First-principles data

Y12Ni6Si in Im-3 by r2SCAN → density of states at the Fermi energy 0.90 per eV per atom
Ag3Ge4Te8 in C2/m by r2SCAN+rVV10 → density of states at the Fermi energy 0.46 per eV per atom